Relaxed structures from a DFT study of an O vacancy holding one H in amorphous In-Al oxide (In:Al = 2:1)

They can include metastable forms and reference structures, such as a clean host or a free molecule. Learned potentials proposed many of the starting structures, and made any amorphous part.

A periodic cell (Al20In40O90), relaxed in r2SCAN:
150
Lattice="12.4821 0 0 0 12.4821 0 0 0 12.4821" pbc="T T T"
Al 12.43 0.988 -0.001
O 4.985 6.798 0.19
In 10.269 11.514 0.278
In 0.675 4.154 0.509
O 3.157 8.538 0.452
O 8.14 11.575 0.499
O 7.478 5.626 0.647
O 0.53 9.049 0.585
O 5.666 9.741 0.647
In 4.675 11.663 0.551
O 5.129 3.957 0.721
In 1.616 10.78 0.841
O 12.045 2.404 0.941
O 10.349 7.445 0.908
O 7.5 2.216 0.967
Al 5.772 2.37 1.035
O 12.417 12.021 1.016
O 2.382 3.066 1.11
Al 11.315 8.935 1.075
In 8.266 7.434 1.238
O 9.896 0.928 1.268
In 8.733 4.114 1.354
O 12.371 5.442 1.849
O 3.275 11.176 1.986
In 3.512 7.243 2.067
O 10.71 10.369 2.111
In 7.996 0.437 2.151
Al 11.068 6.511 2.349
Al 11.097 2.005 2.37
O 4.997 1.907 2.531
In 3.812 3.669 2.544
O 8.024 8.975 2.533
O 9.471 5.68 2.601
O 6.019 11.857 2.554
O 2.736 5.45 2.709
O 11.923 8.084 2.685
O 9.636 2.939 2.822
O 5.413 7.554 2.883
In 6.105 9.634 2.957
O 0.877 10.554 3.215
Al 11.787 11.439 3.19
O 11.596 0.673 3.43
O 5.79 4.543 3.476
O 12.139 3.199 3.603
O 2.486 8.389 3.646
Al 0.759 8.81 3.551
In 0.876 4.911 3.677
Al 5.493 0.61 3.783
In 9.33 9.947 3.835
O 8.672 11.922 3.797
O 7.05 1.728 3.969
Al 5.741 6.242 4
In 2.99 10.883 3.975
O 11.486 6.015 4.205
O 3.788 0.312 4.282
In 10.127 4.341 4.318
O 3.02 3.047 4.492
Al 6.725 3.391 4.479
O 4.785 9.874 4.671
O 11.065 10.772 4.753
O 7.172 6.49 4.924
O 9.745 8.093 4.912
O 7.417 9.373 5.028
Al 2.894 1.457 5.228
In 12.031 1.835 5.219
O 8.233 3.993 5.207
O 4.414 6.353 5.164
O 0.159 8.477 5.191
Al 11.268 7.372 5.293
O 6.124 0.039 5.543
In 8.357 0.595 5.466
O 1.678 5.299 5.519
Al 8.113 7.832 5.479
O 1.306 0.777 5.594
In 3.706 8.255 5.639
In 3.689 4.53 5.834
O 2.3 10.314 5.922
O 5.713 3.477 5.978
O 11.041 3.588 6.08
O 10.442 0.935 6.252
In 6.445 10.616 6.345
Al 0.989 9.263 6.507
In 7.247 5.155 6.719
In 10.704 11.351 6.723
O 8.533 11.343 6.814
O 3.616 1.217 6.863
O 11.397 6.731 6.916
O 8.204 7.285 7.143
O 1.877 7.866 7.149
In 5.798 1.585 7.155
O 7.94 1.686 7.206
In 0.859 5.957 7.221
In 2.014 11.983 7.29
In 9.67 2.832 7.452
O 4.537 8.54 7.542
O 0.1 10.417 7.475
O 3.171 4.164 7.752
O 5.802 5.911 7.989
O 8.616 4.557 8.188
O 6.677 9.829 8.275
In 9.89 6.735 8.369
O 1.259 1.027 8.524
O 6.059 12.359 8.504
In 2.986 2.282 8.646
In 6.51 7.781 8.552
O 10.489 11.821 8.768
O 5.278 2.637 8.944
In 8.275 11.945 8.888
O 0.574 5.053 8.976
In 3.084 8.118 8.986
O 2.981 11.034 8.951
O 11.019 2.673 9.077
O 10.578 8.594 9.146
In 4.687 4.734 9.299
In 5.019 10.635 9.373
In 11.883 0.752 9.471
In 12.117 9.848 9.6
O 3.082 6.171 9.683
Al 11.682 4.177 9.78
O 8.18 7.082 9.806
O 10.458 5.426 9.917
O 1.274 8.538 9.973
O 3.573 0.871 10.152
O 0.527 11.522 10.237
In 5.798 1.058 10.319
O 7.922 1.141 10.268
Al 1.808 4.985 10.321
In 8.352 4.972 10.325
O 3.038 3.66 10.399
O 4.784 8.704 10.378
Al 2.239 12.088 10.416
O 8.271 10.598 10.466
In 9.231 8.768 10.706
O 6.263 4.872 10.762
O 0.372 3.738 10.994
O 5.845 11.45 11.195
O 10.988 0.708 11.399
O 1.399 0.992 11.532
In 9.112 1.701 11.828
O 9.248 3.754 11.829
In 1.539 7.772 11.845
O 2.959 11.213 11.792
In 3.064 2.183 11.873
O 1.594 5.784 11.915
O 10.772 9.693 11.902
Al 7.217 10.444 11.961
O 7.741 8.697 12.135
Al 4.796 8.461 12.162
O 5 1.288 12.363
Al 5.877 5.346 12.42

A periodic cell (Al20HIn40O89, charge +1), relaxed in r2SCAN:
150
Lattice="12.4821 0 0 0 12.4821 0 0 0 12.4821" pbc="T T T"
Al 12.413 0.989 0.013
O 4.989 6.781 0.165
In 10.257 11.506 0.262
In 0.675 4.157 0.486
O 3.212 8.56 0.453
In 4.686 11.662 0.533
O 7.48 5.619 0.636
O 0.577 9.02 0.558
O 5.688 9.738 0.64
O 8.15 11.557 0.556
O 5.142 3.945 0.732
In 1.624 10.794 0.719
O 12.027 2.422 0.926
O 10.36 7.448 0.858
O 7.498 2.188 0.999
O 12.42 12.023 1.046
Al 5.773 2.354 1.065
O 2.374 3.064 1.11
Al 11.352 8.926 1.051
O 9.897 0.926 1.272
In 8.716 4.101 1.348
In 8.283 7.404 1.276
O 12.382 5.456 1.829
O 3.216 11.303 1.916
In 3.556 7.207 2.034
O 10.721 10.365 2.073
In 8.012 0.438 2.205
Al 11.065 6.509 2.319
Al 11.087 2.035 2.366
In 3.816 3.658 2.541
O 4.999 1.892 2.559
O 9.457 5.701 2.571
O 8.044 8.922 2.607
O 6.016 11.835 2.579
O 2.751 5.439 2.695
O 11.895 8.091 2.666
O 9.611 2.949 2.83
O 5.444 7.528 2.881
In 6.136 9.628 2.974
Al 11.834 11.475 3.087
O 0.893 10.535 3.157
O 11.618 0.699 3.405
O 5.848 4.518 3.494
Al 0.739 8.804 3.525
O 12.114 3.233 3.596
O 2.445 8.318 3.597
In 0.872 4.928 3.659
Al 5.478 0.574 3.812
In 9.398 9.941 3.809
O 8.674 11.88 3.832
In 2.925 10.926 3.898
Al 5.796 6.221 4.004
O 7.003 1.656 4.089
O 11.454 6.035 4.192
O 3.767 0.312 4.316
In 10.096 4.361 4.327
O 2.992 3.061 4.477
Al 6.735 3.355 4.532
O 4.657 9.833 4.553
O 11.138 10.799 4.685
O 7.198 6.525 4.969
O 9.729 8.16 4.977
O 7.307 9.418 5.117
Al 2.866 1.484 5.223
In 11.983 1.854 5.201
O 4.45 6.315 5.154
O 0.156 8.479 5.176
O 8.226 3.996 5.259
Al 11.249 7.389 5.291
O 1.7 5.367 5.484
Al 8.085 7.911 5.538
In 3.583 8.161 5.49
In 8.277 0.367 5.584
O 6.075 12.356 5.627
O 1.276 0.846 5.651
In 3.685 4.518 5.822
O 2.213 10.39 5.868
O 5.7 3.489 6.016
O 11.006 3.589 6.082
O 10.435 0.915 6.255
In 5.925 10.357 6.345
Al 0.97 9.29 6.49
In 7.218 5.21 6.745
In 10.822 11.36 6.663
O 3.601 1.245 6.859
O 11.41 6.748 6.913
O 8.772 11.26 7.023
O 1.903 7.891 7.105
In 5.779 1.575 7.151
O 7.904 1.595 7.226
In 0.866 5.963 7.201
O 8.222 7.342 7.203
In 2.075 12.023 7.25
O 4.535 8.764 7.289
In 9.613 2.804 7.421
O 0.038 10.364 7.519
O 3.161 4.186 7.746
O 5.79 6.059 8.025
O 8.554 4.518 8.198
In 9.929 6.758 8.383
O 6.614 9.914 8.357
H 10.749 12.104 8.613
O 5.923 12.401 8.566
O 1.371 0.915 8.695
In 3.022 2.31 8.663
In 6.63 7.851 8.674
O 5.287 2.682 8.928
In 3.188 8.12 8.871
O 2.937 11.029 8.917
In 7.981 11.785 8.885
O 11.039 2.666 9.024
O 0.588 5.067 8.958
O 10.634 8.592 9.203
In 4.711 4.773 9.285
In 11.897 0.765 9.473
In 4.914 10.708 9.505
O 3.109 6.199 9.642
Al 11.7 4.163 9.743
In 12.254 9.722 9.676
O 10.464 5.397 9.885
O 8.247 7.079 9.866
O 1.413 8.492 9.955
O 3.601 0.893 10.169
In 5.801 1.146 10.346
O 7.914 1.077 10.257
In 8.368 4.941 10.319
Al 1.829 4.993 10.292
O 4.828 8.68 10.337
O 0.478 11.483 10.294
Al 2.189 12.153 10.348
O 3.062 3.677 10.401
O 8.4 10.603 10.523
O 6.276 4.863 10.754
In 9.313 8.724 10.796
O 0.388 3.73 10.964
O 5.915 11.456 11.216
O 10.979 0.694 11.392
O 1.388 0.979 11.549
O 2.996 11.209 11.681
In 9.083 1.667 11.83
O 9.228 3.719 11.824
In 1.636 7.748 11.84
In 3.058 2.186 11.879
O 1.631 5.765 11.896
O 10.849 9.704 11.894
Al 7.256 10.435 11.997
Al 4.838 8.451 12.149
O 7.771 8.692 12.168
O 5.003 1.29 12.378
Al 5.886 5.325 12.414

A periodic cell (Al20HIn40O89, charge +1), relaxed in HSE06:
150
Lattice="12.4821 0 0 0 12.4821 0 0 0 12.4821" pbc="T T T"
O 5.008 6.775 0.176
In 10.299 11.529 0.332
O 3.208 8.517 0.448
In 0.677 4.17 0.455
O 8.171 11.546 0.546
In 4.657 11.653 0.521
O 0.573 9.04 0.562
O 5.166 3.939 0.733
O 7.484 5.619 0.685
O 5.662 9.729 0.651
In 1.589 10.828 0.715
O 12.038 2.43 0.916
O 10.361 7.457 0.887
O 7.497 2.169 1.004
O 12.41 12.042 0.958
Al 5.773 2.342 1.063
O 2.386 3.098 1.075
Al 11.351 8.938 1.09
O 9.892 0.936 1.265
In 8.733 4.096 1.333
In 8.293 7.406 1.295
O 12.387 5.436 1.825
O 3.199 11.26 1.911
In 3.55 7.189 2.031
O 10.725 10.366 2.149
In 8.003 0.419 2.187
Al 11.078 6.495 2.319
Al 11.112 2.023 2.361
O 4.988 1.889 2.549
In 3.821 3.66 2.527
O 9.476 5.686 2.563
O 8 8.916 2.625
O 6.012 11.835 2.571
O 2.745 5.432 2.697
O 11.922 8.07 2.664
O 9.643 2.958 2.803
O 5.407 7.519 2.909
In 6.089 9.619 2.92
O 0.865 10.549 3.204
Al 11.779 11.431 3.233
O 11.611 0.673 3.41
O 5.807 4.522 3.521
Al 0.749 8.805 3.519
O 12.144 3.198 3.592
O 2.449 8.327 3.595
In 0.866 4.905 3.652
Al 5.477 0.575 3.804
O 8.668 11.899 3.829
In 9.325 9.939 3.851
In 2.92 10.932 3.896
Al 5.762 6.22 4.037
O 6.975 1.661 4.103
O 11.462 6.017 4.19
O 3.768 0.306 4.312
In 10.08 4.355 4.307
O 3.029 3.056 4.468
Al 6.714 3.36 4.542
O 4.664 9.835 4.53
O 11.066 10.774 4.77
O 9.715 8.122 4.939
O 7.143 6.536 5.027
Al 2.879 1.49 5.216
In 11.982 1.85 5.199
O 8.207 4.027 5.223
O 4.41 6.313 5.176
O 0.155 8.479 5.161
O 7.351 9.419 5.167
Al 11.248 7.39 5.263
O 1.669 5.293 5.495
In 3.581 8.171 5.467
In 8.26 0.356 5.588
Al 8.091 7.889 5.561
O 6.074 12.338 5.641
O 1.288 0.875 5.655
In 3.675 4.505 5.821
O 2.197 10.422 5.864
O 5.708 3.499 6.04
O 10.971 3.572 6.045
O 10.439 0.914 6.25
In 5.916 10.339 6.329
Al 0.97 9.299 6.468
In 10.807 11.387 6.727
In 7.212 5.184 6.757
O 3.62 1.25 6.851
O 11.411 6.78 6.899
O 1.894 7.894 7.086
O 8.768 11.291 7.067
In 5.792 1.578 7.163
O 7.901 1.611 7.189
In 0.849 5.99 7.168
O 8.277 7.327 7.221
In 2.125 12.05 7.241
O 4.478 8.809 7.253
In 9.618 2.792 7.409
O 0.018 10.333 7.506
O 3.222 4.17 7.75
O 5.833 6.081 8.061
O 8.498 4.436 8.203
O 6.582 9.879 8.34
In 9.981 6.821 8.406
H 10.795 12.118 8.614
O 5.923 12.389 8.581
O 1.395 0.927 8.673
In 3.045 2.317 8.664
In 6.71 7.841 8.697
In 3.214 8.09 8.845
O 5.304 2.67 8.945
O 0.611 5.078 8.918
O 2.958 11.071 8.917
In 7.954 11.769 8.907
O 11.078 2.669 8.976
In 4.735 4.773 9.289
O 10.687 8.597 9.289
In 11.934 0.792 9.474
In 4.917 10.687 9.504
O 3.133 6.19 9.619
In 12.327 9.734 9.612
Al 11.725 4.169 9.692
O 10.466 5.375 9.816
O 8.304 7.089 9.886
O 1.461 8.507 9.945
O 3.605 0.913 10.174
O 7.898 1.041 10.278
In 8.376 4.927 10.278
Al 1.84 5.008 10.268
O 4.811 8.682 10.343
O 0.486 11.496 10.267
Al 2.194 12.177 10.333
In 5.793 1.13 10.354
O 3.067 3.688 10.394
O 8.346 10.549 10.5
O 6.297 4.887 10.758
O 0.386 3.758 10.938
In 9.337 8.741 10.852
O 5.895 11.434 11.228
O 10.966 0.727 11.361
O 1.37 1.029 11.493
O 2.962 11.248 11.696
In 9.078 1.661 11.822
O 9.19 3.71 11.805
In 1.619 7.773 11.835
In 3.055 2.199 11.863
O 1.601 5.796 11.857
O 10.807 9.725 11.98
Al 7.257 10.428 12
Al 4.83 8.434 12.147
O 7.769 8.685 12.193
Al 12.403 1.02 12.449
O 4.992 1.283 12.377
Al 5.912 5.325 12.424

A periodic cell (Al20In40O90), relaxed in HSE06:
150
Lattice="12.4821 0 0 0 12.4821 0 0 0 12.4821" pbc="T T T"
O 4.999 6.799 0.191
In 10.292 11.529 0.309
In 0.681 4.166 0.492
O 3.148 8.505 0.47
O 8.154 11.575 0.491
In 4.638 11.654 0.537
O 0.511 9.074 0.553
O 5.153 3.959 0.737
O 7.476 5.648 0.703
O 5.633 9.74 0.664
In 1.58 10.814 0.793
O 12.047 2.418 0.933
O 10.336 7.447 0.94
O 7.5 2.205 0.987
O 12.401 12.039 0.963
Al 5.773 2.365 1.051
O 2.391 3.086 1.089
Al 11.306 8.94 1.09
In 8.261 7.472 1.207
O 9.891 0.929 1.268
In 8.741 4.126 1.356
O 12.386 5.439 1.847
O 3.22 11.205 1.961
In 7.985 0.42 2.143
In 3.507 7.228 2.082
O 10.713 10.371 2.147
Al 11.107 1.998 2.363
Al 11.078 6.501 2.352
O 4.996 1.91 2.547
In 3.811 3.665 2.541
O 7.99 8.965 2.544
O 9.505 5.648 2.612
O 6.009 11.853 2.559
O 2.733 5.438 2.716
O 11.947 8.074 2.669
O 9.652 2.938 2.805
O 5.389 7.537 2.903
In 6.074 9.623 2.934
O 0.859 10.561 3.239
Al 11.762 11.418 3.255
O 11.61 0.661 3.423
O 5.774 4.533 3.497
Al 0.76 8.815 3.547
O 12.158 3.189 3.596
O 2.475 8.381 3.648
In 0.872 4.91 3.679
Al 5.491 0.603 3.79
In 9.297 9.946 3.835
O 8.657 11.922 3.795
In 2.986 10.883 3.949
O 7.044 1.717 3.985
Al 5.723 6.226 4.017
O 11.498 6.014 4.208
O 3.782 0.303 4.293
In 10.122 4.335 4.3
O 3.05 3.042 4.497
Al 6.713 3.381 4.487
O 4.759 9.858 4.626
O 11.022 10.764 4.786
O 9.73 8.08 4.875
O 7.139 6.487 4.959
O 7.417 9.366 5.051
Al 2.908 1.463 5.238
In 12.03 1.841 5.201
O 8.225 3.998 5.184
O 4.385 6.333 5.167
O 0.147 8.487 5.181
Al 11.257 7.382 5.272
In 8.356 0.598 5.459
O 1.653 5.243 5.541
Al 8.11 7.819 5.474
O 6.124 0.032 5.562
O 1.31 0.833 5.646
In 3.713 8.249 5.617
In 3.68 4.517 5.844
O 2.289 10.339 5.909
O 5.726 3.461 5.996
O 11.019 3.575 6.049
O 10.436 0.936 6.206
In 6.494 10.633 6.359
Al 0.986 9.279 6.487
In 7.255 5.124 6.717
In 10.693 11.375 6.735
O 8.53 11.358 6.836
O 3.633 1.204 6.871
O 11.381 6.758 6.903
O 8.234 7.283 7.139
O 1.853 7.879 7.141
In 5.821 1.582 7.176
O 7.962 1.671 7.212
In 0.829 5.99 7.195
In 2.079 11.995 7.272
In 9.687 2.824 7.445
O 4.521 8.447 7.517
O 0.078 10.404 7.466
O 3.229 4.123 7.761
O 5.856 5.883 8.021
O 8.598 4.509 8.186
O 6.602 9.802 8.255
In 9.909 6.777 8.38
In 6.534 7.764 8.511
O 6.078 12.361 8.534
O 1.342 0.931 8.632
In 3.023 2.269 8.662
O 10.469 11.909 8.739
O 0.6 5.064 8.945
O 3.002 11.053 8.936
In 8.287 12.016 8.897
O 5.304 2.625 8.963
O 11.083 2.672 9.024
In 3.109 8.067 8.975
O 10.616 8.605 9.19
In 4.713 4.717 9.313
In 5.015 10.639 9.402
In 11.899 0.747 9.486
In 12.205 9.807 9.554
Al 11.709 4.184 9.738
O 3.116 6.139 9.677
O 8.209 7.101 9.795
O 10.462 5.408 9.863
O 1.32 8.506 9.974
O 3.599 0.88 10.173
In 5.802 1.058 10.343
O 7.913 1.155 10.306
Al 1.822 4.983 10.308
In 8.356 4.971 10.289
O 0.502 11.494 10.263
O 3.042 3.648 10.402
O 4.74 8.723 10.393
O 8.236 10.613 10.423
Al 2.213 12.13 10.366
In 9.226 8.819 10.696
O 6.287 4.884 10.779
O 0.372 3.768 10.978
O 5.833 11.451 11.214
O 10.97 0.741 11.389
O 1.377 1.025 11.499
In 9.108 1.719 11.85
O 9.21 3.769 11.828
O 2.927 11.254 11.769
In 3.061 2.175 11.873
O 1.588 5.796 11.891
In 1.535 7.776 11.86
Al 7.221 10.468 11.945
O 10.705 9.695 11.965
O 7.726 8.722 12.114
Al 4.782 8.455 12.168
O 4.993 1.287 12.383
Al 5.897 5.351 12.439
Al 12.415 1.014 12.456

A periodic cell (Al20HIn40O89, charge -1), relaxed in r2SCAN:
150
Lattice="12.4821 0 0 0 12.4821 0 0 0 12.4821" pbc="T T T"
Al 12.454 1.053 0.036
O 4.971 6.793 0.136
In 10.309 11.524 0.226
In 0.618 4.116 0.41
O 3.174 8.507 0.398
O 7.509 5.675 0.517
O 0.582 9.007 0.48
O 8.193 11.607 0.479
In 4.674 11.669 0.5
O 5.172 3.982 0.749
O 5.622 9.728 0.654
In 1.616 10.801 0.676
O 10.409 7.417 0.761
O 7.526 2.243 1.03
Al 11.364 8.892 0.985
O 12.395 11.999 1.017
Al 5.798 2.389 1.069
O 2.414 3.179 1.055
O 12.198 2.343 1.177
O 9.909 0.968 1.302
In 8.332 7.444 1.254
In 8.737 4.203 1.384
O 12.282 5.294 1.856
O 3.202 11.339 1.894
In 3.524 7.218 2.035
O 10.691 10.296 1.995
In 8.017 0.428 2.147
Al 11.031 6.466 2.322
Al 11.068 1.98 2.446
O 5.002 1.925 2.544
O 9.341 5.883 2.513
O 6.048 11.886 2.526
In 3.825 3.698 2.552
O 11.947 8.014 2.597
O 8.006 8.985 2.558
O 2.68 5.448 2.697
O 9.73 3.103 2.808
O 5.411 7.529 2.856
In 6.085 9.637 2.873
Al 11.817 11.377 2.984
O 0.904 10.498 3.067
O 11.608 0.583 3.381
O 5.808 4.564 3.499
O 2.481 8.35 3.544
Al 0.762 8.776 3.471
In 0.817 4.815 3.664
Al 5.54 0.615 3.789
In 9.323 9.969 3.837
O 8.69 11.946 3.8
In 2.912 10.965 3.89
O 12.101 3.095 3.996
Al 5.721 6.257 4.018
O 6.992 1.756 4.102
O 11.406 5.954 4.209
O 3.867 0.304 4.3
O 3.078 3.067 4.499
O 4.704 9.874 4.509
Al 6.702 3.438 4.563
In 10.188 4.097 4.617
O 11.137 10.687 4.566
O 9.726 8.103 4.895
O 7.071 6.615 5.015
O 4.339 6.333 5.122
O 0.19 8.434 5.101
O 7.417 9.461 5.126
Al 3.006 1.477 5.238
Al 11.259 7.384 5.25
In 11.983 1.383 5.292
O 8.172 4.123 5.276
In 8.344 0.54 5.529
Al 8.11 7.906 5.523
In 3.602 8.241 5.505
O 1.477 0.706 5.562
O 9.952 1.984 5.604
O 1.55 5.197 5.554
O 6.16 12.408 5.606
O 2.209 10.311 5.806
In 3.589 4.57 5.886
O 5.692 3.556 6.062
In 6.006 10.415 6.293
Al 1.005 9.132 6.479
In 11.092 11.512 6.524
O 10.885 4.328 6.627
In 7.162 5.282 6.765
O 3.693 1.302 6.875
O 9.017 11.45 6.903
In 0.204 5.283 7.046
O 11.49 7.007 6.955
O 2.075 7.86 7.023
In 5.814 1.603 7.177
O 8.254 7.317 7.185
O 4.652 8.857 7.282
In 1.927 11.918 7.25
O 7.918 1.5 7.403
In 9.5 2.936 7.503
O 0.145 10.231 7.549
O 3.183 4.182 7.827
O 5.728 6.154 8.016
O 8.302 4.471 8.309
O 6.756 9.973 8.284
In 9.955 6.762 8.361
In 6.642 7.919 8.645
O 5.984 12.418 8.58
O 1.359 0.901 8.713
In 3.033 2.266 8.673
In 3.211 8.127 8.785
In 8.155 11.954 8.783
O 2.981 11.05 8.887
H 10.442 12.124 8.937
O 10.95 2.575 8.991
O 5.294 2.679 8.977
O 0.566 4.799 9.006
O 10.656 8.551 9.23
In 4.778 4.756 9.259
In 4.995 10.711 9.409
In 11.836 0.698 9.462
O 3.233 6.252 9.689
In 12.285 9.682 9.653
Al 11.624 4.002 9.835
O 10.445 5.319 9.8
O 8.251 7.108 9.849
O 1.46 8.468 9.918
Al 1.958 5.087 10.087
O 3.62 0.883 10.192
O 7.941 1.128 10.325
O 4.881 8.704 10.291
O 0.5 11.465 10.266
Al 2.223 12.122 10.346
In 5.842 1.132 10.362
O 2.976 3.664 10.403
In 8.351 4.998 10.381
O 8.398 10.655 10.428
O 6.254 4.869 10.755
In 9.305 8.775 10.755
O 12.454 3.261 11.152
O 5.908 11.456 11.208
O 11.015 0.723 11.448
O 1.34 5.702 11.641
O 3.024 11.123 11.647
O 1.488 0.863 11.677
In 1.617 7.689 11.789
O 10.865 9.718 11.835
In 9.138 1.734 11.859
In 3.075 2.184 11.887
O 9.262 3.781 11.863
Al 7.307 10.505 11.902
Al 4.815 8.463 12.108
O 7.777 8.767 12.148
O 5.035 1.313 12.382
Al 5.887 5.354 12.403

A periodic cell (Al20HIn40O89, charge -1), relaxed in HSE06:
150
Lattice="12.4821 0 0 0 12.4821 0 0 0 12.4821" pbc="T T T"
O 5.002 6.773 0.139
In 10.445 11.613 0.274
In 0.653 4.155 0.419
O 3.095 8.356 0.374
O 8.291 11.736 0.358
O 7.546 5.707 0.495
O 0.568 9.084 0.504
In 4.671 11.619 0.508
In 1.555 10.921 0.613
O 5.226 3.976 0.765
O 10.405 7.476 0.759
O 5.415 9.638 0.764
O 12.425 12.153 0.865
O 7.531 2.213 1.048
O 2.458 3.225 1.011
Al 11.35 8.955 1.025
Al 5.806 2.365 1.067
O 12.236 2.401 1.207
In 8.334 7.49 1.231
O 9.93 1.013 1.315
In 8.77 4.224 1.361
O 12.311 5.348 1.845
O 3.137 11.373 1.869
In 3.5 7.186 2.045
In 8.041 0.398 2.122
O 10.705 10.357 2.056
Al 11.031 6.489 2.315
Al 11.097 1.981 2.447
O 4.994 1.917 2.533
In 3.842 3.697 2.547
O 9.348 5.913 2.469
O 6.061 11.887 2.485
O 11.934 8.035 2.601
O 7.956 8.983 2.582
O 2.668 5.422 2.726
O 9.767 3.14 2.785
In 6.01 9.581 2.818
O 5.363 7.478 2.896
O 0.849 10.527 3.134
Al 11.741 11.332 3.182
O 11.599 0.565 3.397
O 5.773 4.556 3.542
O 2.463 8.355 3.537
Al 0.753 8.789 3.468
In 0.788 4.815 3.672
Al 5.544 0.603 3.76
O 8.664 11.941 3.795
In 9.234 9.949 3.916
In 2.898 10.972 3.855
O 12.102 3.08 4.008
O 6.956 1.75 4.138
Al 5.69 6.239 4.075
O 11.399 5.942 4.201
O 3.884 0.285 4.294
O 3.121 3.057 4.498
O 4.697 9.865 4.472
Al 6.682 3.433 4.588
In 10.174 4.066 4.618
O 11.036 10.657 4.685
O 9.713 8.053 4.898
O 7.027 6.609 5.089
O 0.179 8.431 5.098
Al 3.028 1.471 5.219
O 4.302 6.327 5.168
O 7.458 9.431 5.226
In 11.981 1.38 5.306
O 8.159 4.135 5.258
Al 11.259 7.364 5.255
In 8.325 0.539 5.52
In 3.58 8.247 5.486
O 1.497 0.727 5.551
O 9.919 1.976 5.597
O 1.512 5.133 5.575
Al 8.12 7.859 5.577
O 6.164 12.366 5.63
O 2.204 10.347 5.782
In 3.561 4.557 5.884
O 5.701 3.551 6.1
In 5.974 10.374 6.29
Al 1.007 9.169 6.447
O 10.877 4.282 6.611
In 11.093 11.573 6.596
In 7.17 5.242 6.795
O 3.696 1.277 6.87
O 9.025 11.497 6.923
O 11.49 6.959 6.956
O 2.065 7.904 7.013
In 0.17 5.221 7.059
In 5.81 1.586 7.175
O 8.307 7.268 7.232
O 4.603 8.891 7.233
In 2.029 11.958 7.214
O 7.905 1.489 7.407
In 9.509 2.906 7.506
O 0.129 10.242 7.515
O 3.205 4.161 7.822
O 5.784 6.159 8.065
O 8.296 4.411 8.323
O 6.708 9.92 8.303
In 10.01 6.769 8.411
O 5.963 12.392 8.593
O 1.393 0.882 8.692
In 3.046 2.269 8.669
In 6.722 7.892 8.683
In 8.106 11.994 8.733
In 3.216 8.114 8.768
H 10.629 11.997 8.844
O 3.004 11.07 8.873
O 10.989 2.537 8.96
O 5.297 2.673 8.968
O 0.571 4.727 9.013
In 4.791 4.752 9.258
O 10.743 8.504 9.32
In 11.875 0.671 9.448
In 4.992 10.677 9.434
O 3.24 6.232 9.631
In 12.349 9.702 9.575
O 10.458 5.264 9.79
Al 11.632 3.941 9.856
O 8.312 7.115 9.903
O 1.47 8.457 9.911
Al 1.973 5.09 10.06
O 3.647 0.896 10.174
O 7.906 1.107 10.314
O 4.816 8.697 10.304
O 8.489 10.673 10.298
O 0.53 11.454 10.274
Al 2.237 12.151 10.312
In 5.824 1.129 10.351
O 2.978 3.667 10.398
In 8.357 4.974 10.369
O 6.267 4.861 10.752
In 9.363 8.798 10.796
O 12.395 3.192 11.225
O 5.936 11.402 11.233
O 10.975 0.79 11.387
O 1.486 0.946 11.57
O 1.292 5.709 11.586
O 3.025 11.169 11.64
O 9.213 3.741 11.849
In 1.486 7.705 11.793
Al 7.467 10.633 11.758
In 9.076 1.692 11.872
In 3.102 2.185 11.874
O 10.831 9.774 11.908
Al 4.735 8.419 12.115
O 7.79 8.904 12.152
O 5.041 1.296 12.372
Al 12.441 1.257 12.382
Al 5.922 5.35 12.405
